First-principles data

## barium strontium magnesium arsenide BaSr3Mg2As4 in Cm, under uniaxial strain of +0.75% in the [001] direction
DFT (r2SCAN) results
strain energy: 0.242 meV/atom
axial stress under uniaxial loading (tensile positive): 0.347 GPa

## copper gallium chloride CuGaCl4 in I-4, biaxial ε_∥ = +1%, (001) plane
DFT (PBEsol) results
strain energy: 0.099 meV/atom
direction-averaged in-plane stress σ_ip (positive for tension): 0.062 GPa

## magnesium silver gallium telluride Mg2AgGaTe4 in I-42m, under uniaxial strain of +1.5% in the [001] direction
DFT (r2SCAN) results
strain energy: 0.583 meV/atom
axial stress under uniaxial loading (tensile positive): 0.395 GPa

## calcium rhodium nickel silicide CaRhNiSi2 in I-4m2, under uniaxial strain of +2.4% in the [110] direction
SevenNet-l3i5 (machine-learned potential) results
strain energy: 2.964 meV/atom
axial stress under uniaxial loading (tensile positive): 2.304 GPa

## Si7C in Amm2, -3% biaxial strain in the (010) plane
MACE-MPA-0 (machine-learned potential) results
strain energy: 14.76 meV/atom
direction-averaged in-plane stress σ_ip (positive for tension): -4.383 GPa

## CsK2ScP2O8 in P-3m1, +2.4% strain along [11-20], no Poisson relaxation
PET-OMAD-S (machine-learned potential) results
strain energy: 4.122 meV/atom
axial stress under uniaxial loading (tensile positive): 3.630 GPa

## wurtzite ZnS in P63mc, +6.75% shear strain between [0001] and [11-20]
PET-OMat-S (machine-learned potential) results
strain energy: 8.467 meV/atom
tangential stress: 1.929 GPa

## TeO3 in R-3c, -1.5% biaxial strain in the (11-20) plane
optB88-vdW results
strain energy: 4.761 meV/atom
direction-averaged in-plane stress σ_ip (positive for tension): -3.982 GPa

## cadmium platinum tin oxide CdPtSn2O6 in Cmmm, under uniaxial strain of -1.5% in the [001] direction
hybrid DFT (HSE06) results
strain energy: 2.361 meV/atom
axial stress under uniaxial loading (tensile positive): -4.020 GPa

## zinc-blende indium phosphide, +2.4% strain along [110], no Poisson relaxation
OFR2 results
strain energy: 5.095 meV/atom
axial stress under uniaxial loading (tensile positive): 2.712 GPa

## 3R β-CuCNS in R3m, under uniaxial strain of -1% in the [11-20] direction
DFT (r2SCAN) results
strain energy: 0.199 meV/atom
axial stress under uniaxial loading (tensile positive): -0.378 GPa

## α-AgGaO2 in R-3m, -3% biaxial strain in the (0001) plane
DFT (PBEsol) results
strain energy: 23.46 meV/atom
direction-averaged in-plane stress σ_ip (positive for tension): -10.51 GPa

## GaAl2P3 in P3m1, -1.6% uniaxial strain along [0001]
DFT (r2SCAN) results
strain energy: 2.866 meV/atom
axial stress under uniaxial loading (tensile positive): -2.703 GPa

## gallium aluminum nitride GaAl3N4 in R3m, biaxial ε_∥ = +2%, (0001) plane
DFT (r2SCAN) results
strain energy: 12.70 meV/atom
direction-averaged in-plane stress σ_ip (positive for tension): 9.459 GPa

## Ni-In-Sn compound Ni6In5Sn in R32, applied [0001]–[1-100] shear of +2.25%
PET-OMAD-S (machine-learned potential) results
strain energy: 1.579 meV/atom
tangential stress: 1.314 GPa

## Al2PSb in Pmc21, +1% (001) biaxial strain, out-of-plane dimension fixed
DFT (PBEsol) results
strain energy: 2.396 meV/atom
direction-averaged in-plane stress σ_ip (positive for tension): 1.585 GPa

## coloradoite (mercury telluride), biaxial ε_∥ = -3%, (001) plane
DFT (PBEsol) results
strain energy: 8.187 meV/atom
direction-averaged in-plane stress σ_ip (positive for tension): -1.245 GPa

## CdHgSeTe in Pm, under uniaxial strain of +0.8% in the [001] direction
DFT (r2SCAN) results
strain energy: 0.253 meV/atom
axial stress under uniaxial loading (tensile positive): 0.315 GPa

## magnesium copper gallium selenide Mg2CuGaSe4 in I-42m, +2.4% strain along [110], no Poisson relaxation
DFT (r2SCAN) results
strain energy: 3.988 meV/atom
axial stress under uniaxial loading (tensile positive): 2.159 GPa

## TaNO in I41md, +1.5% biaxial strain in the (001) plane
BEEF-vdW results
strain energy: 6.891 meV/atom
direction-averaged in-plane stress σ_ip (positive for tension): 5.543 GPa

## O3-sodium cobalt oxide in R-3m, biaxial ε_∥ = -1%, (0001) plane
PET-MAD-S 1.6+D3(BJ) (machine-learned potential) results
strain energy: 2.206 meV/atom
direction-averaged in-plane stress σ_ip (positive for tension): -3.933 GPa

## cesium rubidium potassium hydride CsRb2KH4 in P4/mmm, biaxial ε_∥ = -4.5%, (001) plane
PET-OMat-S (machine-learned potential) results
strain energy: 11.42 meV/atom
direction-averaged in-plane stress σ_ip (positive for tension): -1.614 GPa

## chalcopyrite CdGeP2 in I-42d, -3% biaxial strain in the (110) plane
DFT-LDA results
strain energy: 18.54 meV/atom
direction-averaged in-plane stress σ_ip (positive for tension): -4.583 GPa

## Ga2CS in I-42d, -2.4% biaxial strain in the (100) plane
DFT-LDA results
strain energy: 11.07 meV/atom
direction-averaged in-plane stress σ_ip (positive for tension): -4.799 GPa